{"compound": "CaAgAuIn", "space_group": "F-43m", "method": "r²SCAN", "mean net atomic charge of Ca from Bader analysis [e]": 1.38, "mean net atomic charge of Ag from Bader analysis [e]": -0.48, "mean net atomic charge of Au from Bader analysis [e]": -1.12, "mean net atomic charge of In from Bader analysis [e]": 0.22}
{"compound": "YCoZn4", "space_group": "F-43m", "method": "r²SCAN", "ε_2 at 3 eV excluding the intraband (Drude) term": 22, "ε_2 at 5 eV excluding the intraband (Drude) term": 6.3}
{"compound": "MgFe4(PO4)4", "space_group": "P-1", "method": "r2SCAN+U", "electron occupation of the 3d subshell per iron atom": 5.9, "occupied Fe 3d band center relative to the valence band maximum [eV]": -4.86, "electron occupation of the 3p subshell per phosphorus atom": 1.0, "occupied P 3p band center relative to the valence band maximum [eV]": -6.14, "electron occupation of the 2p subshell per oxygen atom": 5.1, "occupied O 2p band center relative to the valence band maximum [eV]": -4.00}
{"compound": "Ru2Ga", "space_group": "I4/mmm", "method": "r²SCAN", "Ga quadrupolar coupling magnitude [MHz]": 31.1, "highest pure quadrupole resonance frequency of gallium [MHz]": 15.6}
{"compound": "Mg₂FeWO₆", "space_group": "P1", "method": "r2SCAN+U shifted to the HSE06 gap", "principal refractive index at 589 nm (axis inclined 38° to c)": 2.21, "index of refraction at 35° to the a-axis for a wavelength of 589 nm": 2.31, "n(589 nm) at 51° from the b axis": 2.40}
{"compound": "LuOs₂Si₂", "space_group": "I4/mmm", "method": "r²SCAN", "mean net atomic charge of Lu from Bader analysis [e]": 1.78, "mean net atomic charge of Os from Bader analysis [e]": -1.62, "mean net atomic charge of Si from Bader analysis [e]": 0.73}
{"compound": "Nb₃Zn₂N", "space_group": "P4₁32", "method": "r²SCAN", "Nb-site V_zz [×10²¹ V/m²]": 12.6, "electric field gradient asymmetry η at the niobium nucleus": 0.28, "Nb quadrupolar coupling magnitude [MHz]": 97.3, "highest pure quadrupole resonance frequency of niobium [MHz]": 16.1, "Zn-site V_zz [×10²¹ V/m²]": -2.85, "electric field gradient asymmetry η at the zinc nucleus": 0.00}
{"compound": "V₅S₆", "space_group": "P-31c", "method": "HSE06", "calculated band gap [eV]": 0.44}
{"compound": "InNb4S8", "space_group": "F-43m", "method": "r²SCAN", "average Bader volume of In [Å^3]": 18.2, "average Bader volume of Nb [Å^3]": 13.2, "average Bader volume of S [Å^3]": 24.2}
{"compound": "LaHfNi₂Si₂", "space_group": "P-3m1", "method": "r²SCAN", "C11 [GPa]": 247, "C12 [GPa]": 72.3, "C13 [GPa]": 76.6, "C33 [GPa]": 183, "C44 [GPa]": 62.5, "C14 [GPa]": 15.0}
{"compound": "La₂Au₃Ga₅", "space_group": "Ibam", "method": "r²SCAN", "small-sphere absorption in water over the 400–700 nm range [μm²/μm³]": 16, "small-sphere absorption in water over the 700–1350 nm range [μm²/μm³]": 6.3}
{"compound": "LaAu₅Si₂", "space_group": "Immm", "method": "r²SCAN", "formation energy per atom [eV atom⁻¹]": -0.43}
{"compound": "Ca₂CoSi₂", "space_group": "C2/m", "method": "r²SCAN", "remark": "metallic, and in good metals electrons carry most of the heat", "B/G ratio": 1.34, "speed of longitudinal sound waves [km/s]": 6.01, "speed of sound (transverse waves) [km/s]": 3.68, "average sound speed v_avg [km/s]": 4.06, "Debye temp. [K]": 446, "glass limit of κ_lat [W m-1 K-1]": 1.0}
{"compound": "Sc5Ru4Al", "space_group": "P4/mmm", "method": "r²SCAN", "mean net atomic charge of Sc from Bader analysis [e]": 1.47, "mean net atomic charge of Ru from Bader analysis [e]": -1.60, "mean net atomic charge of Al from Bader analysis [e]": -0.93}
{"compound": "CaLaGa₃O₇", "space_group": "Cmm2", "method": "r²SCAN", "minimum Ga–O interatomic distance [angstrom]": 1.80, "minimum Ca–O interatomic distance [angstrom]": 2.41, "minimum La–O interatomic distance [angstrom]": 2.46}
{"compound": "KGe₂VCl₈", "space_group": "P-1", "method": "r2SCAN+U+rVV10", "occupied V 3d band center relative to the valence band maximum [eV]": -2.18, "electron occupation of the 3p subshell per chlorine atom": 5.4, "occupied Cl 3p band center relative to the valence band maximum [eV]": -2.75}